{"compound": "titanium diffusion along the (10-12)[1-210] symmetric tilt grain boundary in hexagonal close-packed ruthenium", "method": "RPBE", "remark": "the same calculation in r2SCAN missed its lab check", "energy of substitutional Ti above the most favourable Ti configuration there [eV]": 0.00, "relative stability of the Ti_Ru–V_Ru pair (energy above the most stable Ti state there) [eV]": 1.36, "Ti interstitial(cy) energy relative to the Ti ground-state configuration there [eV]": 3.52}
{"compound": "F-terminated Ge(110) with one F per top-layer Ge atom", "system": "etch step (*Ge)GeF3 + Br(g) → *Ge• + GeBrF3(g) (Br• breaking the last Ge-Ge back bond; once the site has reacted with 2 F2), 1.36 nm² slab cell", "method": "r²SCAN+rVV10", "remark": "this method missed its lab check on barriers; semilocal DFT tends to lower or remove radicals' barriers; without the halogen atom's spin-orbit coupling", "relative energy of the transition state, with the separated reactants as zero [eV]": 0.09}
{"compound": "hydroxylated m-ZrO2(001) at a bridging OH coverage of 7.5 nm⁻²", "system": "C atom (in C5H7O2; bonded to 3 H and C; one of 2 alike) of reacted acetylacetone (enol) (split into C5H7O2 (on Zr) and H (on O)), 0.93 nm⁻² coverage", "method": "PBEsol ΔSCF on r²SCAN+rVV10 geometries", "remark": "its lab check passed, but had no case like this; other products may be lower", "C 1s binding energy (referenced to the vacuum level of the adsorbate-free surface, calibrated to one measured line) [eV]": 289.76}
{"compound": "S diffusion along the Σ3 (111)[1-10] symmetric tilt grain boundary in fcc Ir", "method": "RPBE", "remark": "the same calculation in r2SCAN missed its lab check; the defect probably lies lower away from the boundary", "segregation energy relative to the most stable site in bulk Ir (negative = favourable) [eV]": -0.19}
{"compound": "aqueous conversion of [Cd(C2H5O7P2)(H2O)4]⁻ (octahedral, singlet, ligand bound by 2 phosphoryl O, protonated at alcohol O and phosphoryl O) to [Cd(C2H5O7P2)(H2O)5]⁻ (capped trigonal prismatic, singlet, ligand bound by 2 phosphoryl O, protonated at alcohol O and phosphoryl O)", "system": "balanced by liquid water; ligand, in any protonation state: 1-hydroxyethane-1,1-diphosphonate", "method": "ωB97M-V/SMD//B3LYP-D4 with no outer waters", "remark": "not checked against measurements", "standard free energy change ΔG° at 25 °C [kJ/mol]": 12.4}
{"compound": "amorphous mixed oxide of indium, gallium and zinc in the atomic proportions 1:4:1", "system": "O atom (bonded to 2 Ga and 1 Zn; 2.26 Å from the defect) at interstitial H (charge +1; as a hydroxyl; nearest metals Ga at 2.4 Å, Ga at 2.6 Å, In at 2.6 Å, Zn at 2.8 Å and In at 3.3 Å)", "method": "HSE06 on r²SCAN geometries", "remark": "such values missed their lab check; a learned potential made the glass; includes a lasting rearrangement of the glass", "C_Q(¹⁷O) [MHz]": 3.83}
{"compound": "monolayer NbOBr2 in the NbOI2 structure", "system": "+2% along the halogen-bridged axis, metal-oxygen chain axis held at its value, relaxed from the polar configuration", "method": "r²SCAN+rVV10", "remark": "this method missed its lab check", "chain-axis polar displacement of the metal ions [angstrom]": 0.111}
{"compound": "zincblende GaAs", "system": "silicon–silicon defect pair (SiAs–SiAs), lowest-energy configuration for each charge state", "method": "r2SCAN meta-GGA", "acceptor ionization energy (-/0) [eV]": 0.03, "pressure coefficient of the (0/-1) transition level relative to the valence band maximum [meV/GPa]": 0, "pressure coefficient of the energy separation from the (0/-1) level up to the CBM [meV/GPa]": 110}
{"compound": "amorphous oxide of In and Zn in the atomic ratio 1:5", "system": "O atom (bonded to 4 Zn; 3.57 Å from the defect) at an O vacancy (charge +2; the missing O was bonded to 1 In and 2 Zn; nearest metals In at 2.1 Å, Zn at 2.3 Å, Zn at 2.4 Å, Zn at 3.1 Å and Zn at 3.1 Å)", "method": "r2SCAN meta-GGA", "remark": "such values missed their lab check; a learned potential made the glass", "C_Q(¹⁷O) [MHz]": -2.49, "η (EFG)": 0.48}
{"compound": "rutile TiO2", "space_group": "P42/mnm", "system": "vacancy of Ti, net spin 1 μB at charge -3 and 0 μB at charge -4", "method": "DD-r²SCAN", "remark": "one charge is never the lowest (negative U); depends on the cell's size; such values missed their lab check", "effective vibrational energy ħΩ of the charge -3 state along the -3/-4 configuration coordinate [meV]": 34, "Franck–Condon relaxation energy in charge state -4 after a vertical transition from charge state -3 [eV]": 1.57, "Huang–Rhys factor on the q = -4 potential energy surface, starting from the q = -3 structure": 36, "effective vibrational energy ħΩ of the charge -4 state along the -3/-4 configuration coordinate [meV]": 39, "0 K emission peak width (FWHM) for capture of a CBM electron by the -3 charge state [eV]": 0.61}
{"compound": "AlAs", "space_group": "F-43m, cubic", "system": "S on As's site at the Al core of the 90° Shockley partial, Burgers vector 1/6⟨112⟩, line along ⟨110⟩, glide plane (111), core structure: glide set, with the double-period reconstruction, one defect per 16.1 Å of line", "method": "HSE06 on r²SCAN geometries", "remark": "the same calculation in r2SCAN missed its lab check in Si; includes the potential of a charged line, which depends on the cell", "binding energy to the dislocation (positive = attractive) at a Fermi level 0.94 eV above the VBM [eV]": 0.69, "binding energy to the dislocation (positive = attractive) at a Fermi level 1.68 eV above the VBM [eV]": 0.69}
{"compound": "SiC", "space_group": "F-43m, cubic", "system": "Be on Si's site at the C core of the 90° Shockley partial, Burgers vector 1/6⟨112⟩, line along ⟨110⟩, glide plane (111), core structure: glide set, with the double-period reconstruction, one defect per 12.3 Å of line", "method": "dielectric-dependent r²SCAN hybrid on r²SCAN geometries", "remark": "the same calculation in r2SCAN missed its lab check in Si", "defect–dislocation binding energy at midgap EF, q = 0 at the core and q = -1 in the bulk, positive for attraction [eV]": 1.13}
{"compound": "clean GaN(000-1)-2×2 with Ga adatoms", "system": "reaction B(C2H5)3(g) → B(C2H5)2* + C2H5* (dissociative adsorption; B(C2H5)2 goes to the N rest atom and C2H5 to the Ga adatom) at an adatom and the nearest rest atom (bare Ga and bare N), 1.05 nm² cell", "method": "HSE06-D3(BJ)//r²SCAN+rVV10", "remark": "not checked against measurements", "adsorption energy before reaction (negative if bound) [eV]": -1.29, "energy of reaction, from isolated reactants to product [eV]": -3.48}
{"compound": "Cu2Al3", "space_group": "P-3m1", "system": "interstitial N, having pushed one Cu off its site", "method": "LAK + defect scattering theory", "remark": "not checked against measurements; less reliable, as a host atom has left its site", "Δρ0,avg/c in the dilute limit [μΩ cm per at.%]": 32.6}
{"compound": "clean a-Al2O3 slab", "system": "surface Al atom (bonded to 3 O, and to Cl of the adsorbate; 0.1 Å below the adsorbate-free surface's top heavy atom) beside reacted BCl3 (split into BCl2 (on Al and O) and Cl (on Al)), 0.90 nm⁻² coverage", "method": "r²SCAN+rVV10", "remark": "one small patch, and a learned potential made the glass; other products may be lower", "smallest bonded Al–O distance [angstrom]": 1.68, "largest bonded Al–O distance [angstrom]": 1.80, "Al(surface)-Cl(adsorbate) bond distance [angstrom]": 2.26}
{"compound": "MoS2 (2H polytype, P63/mmc) containing 7.7×10²⁰ Te atoms per cm³ on 2.08% of its S lattice sites", "system": "bulk layered host at its undoped r2SCAN+rVV10 lattice constants, regularly spaced neutral dopants, without spin-orbit effects", "method": "r²SCAN on r²SCAN+rVV10 geometries", "remark": "not checked against measurements", "ΔEC on doping, lowest sublevel of the split edge [eV]": -0.041, "Bloch spectral weight of the lowest-lying level of the split CB edge [%]": 79, "doping-induced shift of the second-lowest level of the split conduction band edge [eV]": 0.039, "spectral weight of the second-lowest level of the split conduction band edge [%]": 19}